Calculated properties

Q: What does ωB97M-V/C-PCM//B3LYP-D4 give for silicon–carbon bond scission by the NH$_2$O⁻ ion in water for SiC or SiCO modeled as the cluster Si(OH)$_2$F-CH$_2$SiH$_3$ (3 further explicit waters, etchant at 1 mol/L, associative path) (remark: this method missed its lab check; B3LYP-D4 and ωB97M-V disagree, so the saddle may be misplaced)?
A: The effective activation Gibbs energy at 25 °C (maximum rise above the lowest preceding minimum, reactants included) is 142.2 kJ mol⁻¹ and the log10 k (Eyring, per bond, k in s⁻¹, 25 °C, 1 M etchant) is -12.1.

Q: What does RPBE on r²SCAN geometries give for vacancy-assisted Fe migration in niobium trialuminide [I4/mmm] (on Al's site, paired with a vacancy of Al, rich limits set by the pure elements or spontaneous vacancies, ignoring other compounds) (remark: the same calculation in r2SCAN missed its lab check; diffusion in real samples may be far faster)?
A: The Q with thermal equilibrium vacancies (Nb-rich limit) is 2.61 eV and the Q with thermal equilibrium vacancies (Al-rich limit) is 3.17 eV.

Task: estimate the r2SCAN result for cleavage fracture on a (100) plane decorated with Cd_Mo substitutional defects in molybdenum [Im$\bar{3}$m] (2.52 Cd per nm² or 1 per 4 primitive cells of the plane, neutral cell, cut between atomic planes 1.58 Å apart) (remark: not checked against measurements; r2SCAN probably overstates the clean faces' magnetism).
Answer: change in unrelaxed cleavage energy per Cd atom with respect to the pristine crystal -2.99 eV, peak tensile stress in unrelaxed cleavage 36.8 GPa and relative change in peak traction with respect to the pure crystal -14.1 %

Task: estimate the RPBE ΔSCF on r²SCAN+rVV10 geometries result for a surface Co atom (bonded to 9 Co, and to C of the adsorbate; level with the adsorbate-free surface's top heavy atom; one of 3 alike) beside the adsorbed product of the step AlMe3 → AlMe2* + Me* on uncovered (0001) face of cobalt (coverage 1.19 per nm²) (remark: its lab check passed, but had no case like this; the product may have lower forms; about the mean of a spin-split line).
Answer: Co 2p3/2 binding energy shift relative to the substrate peak -0.15 eV

Task: estimate the rev-vdW-DF2 result for CHCCHC adsorbed on Rh(100) (remark: this method missed its lab check).
Answer: ΔE$_{form}$ (ref. CH$_4$(g) and H$_2$(g)) 3.78 eV

Q: What does r2SCAN give for an Y atom dissolved interstitially in amorphous Si$_2$N$_2$O (charge +1, mean over cells) (remark: not checked against measurements; a learned potential made the glass; the guest binds to a flaw of the glass in some cells; a lower path may be missing; the glass settles at the lowest site, which raises the barrier)?
A: The overall barrier to travel 10 Å from the most stable position is 4.86 eV.

Task: estimate the r²SCAN+rVV10//rev-vdW-DF2 result for the dissociation of adsorbed AlCl3 into adsorbed AlCl2 and Cl on PF3-precovered Al/Ni-terminated NiAl(110) (3.2 PF3/nm²) (in-plane cell area 0.94 nm²) (remark: the same calculation in rev-vdW-DF2 missed its lab check on clean surfaces' barriers).
Answer: transition-state energy relative to the adsorbed reactant 0.32 eV, E$_{TS}$ relative to the gas-phase reactant -1.32 eV and TS energy shift, covered minus clean surface, gas-referenced 0.19 eV

Task: estimate the G0W0@r²SCAN + r²SCAN relaxation energies result for interstitial Pd in tetragonal PbTiO3 [P4mm] (remark: a lower state may be missing; less sure for a partly filled d or f shell; a charge may not be stable; the host's gap is unsure; not converged with the cell's size; not checked against measurements).
Answer: ε(+1/0) − E$_v$ 2.22 eV

Task: estimate the LAK on r²SCAN geometries result for CdSe:I (wurtzite, P6₃mc) with I replacing 2.78% of the Se atoms (4.9×10²⁰ cm⁻³) (periodic array of neutral dopants, at the undoped r2SCAN+rVV10 lattice, no spin-orbit coupling) (remark: the same calculation in HSE06 missed its lab check).
Answer: Burstein–Moss shift ΔE$_{BM}$ (undoped host, rigid bands, same electron concentration) 1.159 eV, rigid-band electron optical effective mass of the undoped host at equal carrier density 0.337 m_0 and unscreened plasma frequency ħω_p (rigid-band model of the undoped host, same electron density) 1.41 eV

Task: estimate the r2SCAN result for one additional Ar atom incorporated in an amorphous MoN matrix (in one cell, at the most stable site, with nearby atoms N 2.65, N 2.68, N 2.74, Mo 2.77, Mo 2.84, Mo 2.85, N 2.94, Mo 2.97, N 3.00, Mo 3.23, Mo 3.25, Mo 3.32, Mo 3.33, Mo 3.43, Mo 3.46 Å away) (remark: a most stable site has a host atom moved to another place, and a lower one may have been missed; a learned potential made the glass).
Answer: Bader effective charge of Ar -0.11 e, approximate partial molar volume of argon (per atom) 22.8 Å3, difference in total cell moment, with added Ar minus host alone 0.51 μB and maximum atomic displacement in the host (occurring for N) 1.86 Å

Q: What does LC-ωPBE-D3(BJ)/SMD//B3LYP-D4 give for the cleavage of the Ge–Si bond by HF in water for the Ge(SiH$_3$)(OH)$_2$-SiH$_3$ cluster model of SiGe (no further explicit waters, etchant at 1 mol/L, direct path with no adduct) (remark: this method missed its lab check; ωB97M-V's barriers for Ge and SiGe are far above those from measured etch rates)?
A: The effective activation Gibbs energy at 25 °C (maximum rise above the lowest preceding minimum, reactants included) is 182.5 kJ mol⁻¹ and the log10 k (Eyring, per bond, k in s⁻¹, 25 °C, 1 M etchant) is -19.2.

Q: What does r2SCAN give for the As-F pair (As$_{\mathrm{Ge}}$–F$_{\mathrm{i}}$) in germanium (at the measured lattice, charge 0, C3v symmetry, local vibrational mode: the only one, mainly a stretch of Ge-F) (remark: the cell may be too small)?
A: The mode kinetic energy fraction on the defect F is 0.81, the fractional contribution to the mode kinetic energy from a Ge neighbour 2.02 Å away from the F of the defect is 0.04 and the angle between ⟨111⟩ and the displacement of the defect F atom is 0 deg.